Computed values

Crystal & Symmetry & System & Functional & Volume [Å³ per atom] \\
\hline
Fe₁₃Ga₃ & Amm2 & under 10 GPa & r2SCAN meta-GGA & 11.4 \\
Ag2Cu3Al5 & Cm & -0.8% biaxial strain in the (100) plane & PET-OMAD-S (machine-learned potential) & 14.9 \\
SrHfTeO₆ & P312 & - & HSE06 hybrid DFT & 14.7 \\
AsOF & Cc & - & r²SCAN+D3(BJ) & 16.2 \\